Calculated properties

At the r2SCAN+U+rVV10 level, C10H16Eu2Mo4N2O22 (space group P1) shows a magnetic moment per atom of 0.11 μ_B/atom.
At the vdW-DF-cx level, Cu2CeSi2 (space group I4/mmm, no. 139) shows a magnetic moment per atom of 0.00 μ_B/atom.